HSE run on HfO2 (Pca21), F on O's site next to Sc on Hf's site, charge +1, spin 1/2, on the O site with 3 Hf at a mean 2.10 Å, about C1 symmetry, nucleus: O with 4 Hf at 2.14 to 2.24 Å, 2.69 Å from the atom with the most spin (remark: a lower, rearranged state exists; the electron may be partly the host's own) finished: p contribution to the site's PAW-sphere spin magnetisation = 0.022 electrons